DFT results

According to DFT (r2SCAN), Sr6AlInO2 [Fm-3m] (+0.75% biaxial strain in the (001) plane) has a calculated band gap of 0.00 eV.